[r2SCAN+D3(BJ)] Ga3BP3Sb (space group #38) (remark: doubtful): electron effective mass m* = 0.32 m0